Computed values

| crystal | symmetry | case | method | remark | result |
|---|---|---|---|---|---|
| Mo3 Se8 Sn1 | P-6m2, hexagonal | same cell size and shape as Mo3SnS8 | r2SCAN meta-GGA | - | computed energy band gap 0.00 eV |
| As4 Ca3 Sr1 Zn2 | Amm2, orthorhombic | - | PBE0@PBE | - | computed energy band gap 1.71 eV |
| C1 Hf1 Si1 W1 | R3m, rhombohedral | biaxially strained by -1% in the (0001) plane | GGA-PBEsol | - | near-Fermi-level density of states (DOS, window half-width ≈ 0.2 eV) 0.498 states/eV per atom; Fermi-surface average of v_F 3.980 10⁵ m/s; E_strained − E_unstrained 2.018 meV per atom; half-trace of the in-plane stress tensor (compression negative) -2.089 GPa |
| Cu1 Nb2 Ru1 | P4/mmm, tetragonal | - | GGA-PBEsol | - | calculated density 9.611 g/cm^3; average nearest-neighbor distance ⟨d_NN⟩ 2.706 Å; a 2.970 Å; unit-cell parameter c 6.865 Å; mean distance d_avg of the 14 nearest atoms from the Nb site 2.889 Å |
| CrMnV2O8 | C2/m | -1% biaxial strain in the (001) plane | DFT-LDA | - | a 7.982 Å; unit-cell parameter b 5.452 Å; unit-cell parameter c 6.028 Å; calculated density 4.265 g/cm^3; average nearest-neighbor distance ⟨d_NN⟩ 1.733 Å; distance from chromium to the closest atom in its first coordination shell 1.881 Å |
| Co4 Ni1 Si4 V3 | Pm, monoclinic | - | GGA-PBE | - | a 5.863 Å; unit-cell parameter b 3.567 Å; unit-cell parameter c 6.841 Å; calculated density 6.495 g/cm^3; average nearest-neighbor distance ⟨d_NN⟩ 2.322 Å; conventional unit-cell parameter β 90.48 degrees |
| Hf1 O6 Sn1 Zn2 | R3, rhombohedral | shear strain of +3% between the [0001] and [11-20] directions | AM05 | - | hole effective mass (harmonic mean over directions) 2.094 mₑ |
| C2 Ta1 W1 | R-3m, rhombohedral | - | GGA-PBE | doubtful: it includes the strain energy of another functional's geometry | E_form -0.20 eV atom⁻¹ |